Calculated properties

crystal; space group; case; method; remark; result
bare anatase TiO2(101); -; "Cl atom (in ClF2; bonded to 2 F, and to O of the surface) of reacted ClF3 (split into ClF2 (on O) and F (on Ti)), coverage 0.86 per nm²"; r²SCAN+rVV10; other products may be lower; "d_min(Cl–F) 1.64 Å; largest bond length d(Cl–F) 1.73 Å; r(Cl_ads–O_surf) 1.80 Å; z coordinate relative to the highest non-hydrogen atom of the slab without adsorbate 1.7 Å"
In₂O₃ (space group Ia-3) with 6.25% of the In atoms replaced by B (1.9×10²¹ cm⁻³); -; periodic array of neutral dopants, site beside 6 O, at the undoped r2SCAN lattice, site symmetry 1, no spin-orbit coupling; r2SCAN meta-GGA; "the same calculation in HSE06 missed its lab check; another form is close in energy, and other methods may prefer it; other states lie between the host-like edges"; calculated doping-induced change in the separation of the host-like conduction and valence band edges 0.045 eV
Sn_Ti-doped TiO₂ anatase (I41/amd) at 1.56% Ti-site occupancy (4.6×10^20 cm^-3); -; periodic array of neutral dopants, at the undoped r2SCAN lattice, site symmetry -42m; r2SCAN meta-GGA; not checked against measurements; "average distance from Sn to its nearest neighbors 2.027 Å; shortest nearest-neighbour bond length at the tin atom 2.009 Å; largest distance from Sn to a nearest neighbor 2.062 Å; Sn offset from the regular lattice position 0.00 Å; average first-shell distance around the replaced atom in the undoped lattice 1.951 Å"
O vacancy near the interface of SiO2 on Si3N4 (model 2); -; 0.6 Å into the amorphous SiO2 from interface 1, at a site bonded to 2 Si; HISS; "one site in one model; shallow levels aren't counted"; "thermodynamically stable charge state with EF at the valence band maximum of amorphous Si₃N₄ 2 e; equilibrium defect charge in the n-type limit, EF = EC of amorphous Si₃N₄ -1 e"
amorphous In-Zn-O with In:Zn = 1:3; -; "In atom (bonded to 5 O; 2.62 Å from the defect) at interstitial H (charge +1; as a hydroxyl; nearest metals Zn at 2.4 Å, Zn at 2.4 Å, Zn at 2.6 Å, Zn at 2.6 Å and In at 2.6 Å)"; r2SCAN meta-GGA; "such values missed their lab check, which had only other elements; a learned potential made the glass"; "¹¹⁵In quadrupole coupling C_Q (eQV_zz/h) 204 MHz; EFG asymmetry parameter η 0.77"
the reaction CHCCHC* → CHCCH* + C* on Rh(100); -; -; harmonic transition-state theory on r²SCAN+rVV10//rev-vdW-DF2; the same calculation in rev-vdW-DF2 missed its lab check on barriers; "log10 of the forward rate constant in s⁻¹ at 200 °C 5.1; log10 of the forward rate constant in s⁻¹ at 300 °C 6.6; log10 of the forward rate constant in s⁻¹ at 400 °C 7.6; log10 of the reverse rate coefficient in s⁻¹ per surface site at 300 °C, for unit coverages of the reacting species 1.7"
amorphous 2:2:1 indium-gallium-zinc oxide; -; "O atom (bonded to 2 In and 1 Ga; 3.92 Å from the defect) at interstitial H (charge -1; as a hydroxyl; nearest metals In at 2.6 Å, Ga at 2.7 Å, In at 2.8 Å, Ga at 2.8 Å and In at 2.8 Å)"; HSE06 on r²SCAN geometries; "such values missed their lab check; a learned potential made the glass; metals trap two of the electrons, and in HSE06 such forms are almost never as stable as charge +1; includes a lasting rearrangement of the glass"; ¹⁷O NMR quadrupolar coupling parameter C_Q 5.42 MHz
monoclinic HfO2(001) on amorphous SiO2; -; "O atom (bonded to 2 Hf at 1.92 to 1.95 Å with an angle of 131°; 5.0 Å from the defect's centre; 0.2 Å into the monoclinic HfO2 from the interface) at interstitial H (charge -1; 1.5 Å into the amorphous SiO2 from the interface) in a stack"; HSE06 hybrid DFT; "one small model of the interface; atoms move off their sites"; IAO partial charge on O in the ground state -0.71 e
Dy2O3; Ia-3; interstitial Ag; r2SCAN meta-GGA; the guest may have taken a host atom's site; QTAIM charge of the Ag atom with the defect in the -1 charge state -0.50 e
amorphous Ga-Zn-O with Ga:Zn = 1:1; -; O atom (bonded to 1 Ga and 3 Zn at 1.83 to 2.09 Å), defect-free, quenched sample 6; LAK on r²SCAN geometries; "such values missed their lab check; a learned potential made the glass"; ¹⁷O NMR quadrupolar coupling parameter C_Q -3.16 MHz
2H-MoS₂:Ti (P63/mmc, [Ti] = 3.7×10²⁰ cm⁻³, 2% of Mo sites); -; bulk layered crystal, periodic array of neutral dopants, at the undoped r2SCAN+rVV10 lattice, no spin-orbit coupling; r²SCAN on r²SCAN+rVV10 geometries; "not checked against measurements; its carriers just fill a band of the ordered array, and might be free in a random alloy"; "doping-induced shift of the lowest VBM-derived level -0.434 eV; spectral weight of the lowest sublevel of the split valence band edge 12 %; energy shift upon doping of the second-lowest component of the split valence band maximum 0.098 eV; spectral weight of the second-lowest sublevel of the split valence band edge 87 %"
gaseous SiMe(OH)2; -; name: dihydroxo(methyl)silicon; binary-encounter-Bethe (BEB) theory on Hartree-Fock orbitals with an ωB97M-V threshold; this method missed its lab check; peak electron-impact total ionization cross section (TICS) 9.23 Å²